## beta-silicon nitride, Si vacancy, defect charge of -4
PBEsol results
remark: its small supercell probably lowers the symmetry; a lower structure may have been missed; this charge state may not be the stable one
d(vacancy–N) for the closest N: 1.83 Å
radial distance r from the vacancy to the 2nd nearest of its neighbouring N atoms: 1.86 Å
distance from the vacancy site to the 3rd–4th closest N atoms: 1.92 Å